First-principles data

## CuC<sub>3</sub>NH<sub>4</sub>I (P-1)
HSE06+D3 results
calculated smallest direct gap: 2.522 eV

## CdAt2 (R-3m), sheet, 2 layers
LAK results
calculated smallest direct gap: 2.062 eV

## BaSiF<sub>6</sub> (barium silicofluoride) (R-3m), (11-20) surface, 3.6 Å thick film
HSEsol+SOC results
calculated smallest direct gap: 8.564 eV

## AsSeCl (P2<sub>1</sub>/m), free-standing 2D crystal, number of layers: 2
HSE06+D3 results
calculated smallest direct gap: 1.758 eV